Calculations on Zr5C3N2 in R-3m with DFT (r2SCAN) yield a reflectance at 450 nm of 30 %, a reflectance at 550 nm of 22 %, a reflectance at 633 nm of 24 % and a reflectance at 650 nm of 27 %.

Calculations on HfTiMo14 in Cmmm with DFT (r2SCAN) yield a reflectance at 450 nm of 58 %, a reflectance at 550 nm of 60 %, a reflectance at 633 nm of 62 % and a reflectance at 650 nm of 62 %.

With DFT (r2SCAN), we obtain for LaNi3Cu2 in Cmmm a reflectance at 450 nm of 59 %, a reflectance at 550 nm of 61 %, a reflectance at 633 nm of 65 % and a reflectance at 650 nm of 64 %.

Calculations on Y3Ru4Ga4 in I-43m with DFT (r2SCAN) yield a reflectance at 450 nm of 48 %, a reflectance at 550 nm of 46 %, a reflectance at 633 nm of 46 % and a reflectance at 650 nm of 46 %.

Calculations on Sr3CaMg8 in R3m with DFT (r2SCAN) yield a reflectance at 450 nm of 50 %, a reflectance at 550 nm of 78 %, a reflectance at 633 nm of 82 % and a reflectance at 650 nm of 82 %.

With DFT (r2SCAN), we obtain for ZrCu3Zn in P21/m a reflectance at 450 nm of 48 %, a reflectance at 550 nm of 57 %, a reflectance at 633 nm of 59 % and a reflectance at 650 nm of 61 %.

Calculations on Ti3S in I-4 with DFT (r2SCAN) yield a reflectance at 450 nm of 53 %, a reflectance at 550 nm of 57 %, a reflectance at 633 nm of 57 % and a reflectance at 650 nm of 58 %.

With DFT (r2SCAN), we obtain for Hf5C4N in Immm a reflectance at 450 nm of 36 %, a reflectance at 550 nm of 37 %, a reflectance at 633 nm of 37 % and a reflectance at 650 nm of 36 %.

With DFT (r2SCAN), we obtain for CaIr2Al3 in Cmcm a reflectance at 450 nm of 40 %, a reflectance at 550 nm of 48 %, a reflectance at 633 nm of 59 % and a reflectance at 650 nm of 60 %.

With DFT (r2SCAN), we obtain for CaMg2Ga10 in Fmmm a reflectance at 450 nm of 80 %, a reflectance at 550 nm of 79 %, a reflectance at 633 nm of 79 % and a reflectance at 650 nm of 79 %.

With DFT (r2SCAN), we obtain for DyCu2Ge2 in I4/mmm a reflectance at 450 nm of 48 %, a reflectance at 550 nm of 47 %, a reflectance at 633 nm of 51 % and a reflectance at 650 nm of 53 %.

Calculations on La5Ag4Au in P4/mmm with DFT (r2SCAN) yield a reflectance at 450 nm of 46 %, a reflectance at 550 nm of 58 %, a reflectance at 633 nm of 51 % and a reflectance at 650 nm of 52 %.